Simulation summary

crystal  case  theory  remark  log10 of the uptake rate on W(110) over that on SiO2 (150 °C)
pristine W(110) compared to a-SiO₂ with a surface OH density of 4.1 per nm²  initial uptake of (cyclopentadienyl)tris(dimethylamido)hafnium after the inhibitor trimethoxy(propyl)silane (100 Pa; a full layer wherever it stays), precursor at 10 Pa  transition-state theory on optB88-vdW//r²SCAN+rVV10 (no better than guessing on published processes)  r2SCAN+rVV10 missed its lab check on sticking probabilities; first steps on ideal surfaces, not a film's selectivity; one patch of a glass that a learned potential made; the slab has a lower form; this approach missed its lab check on selectivity  -17.5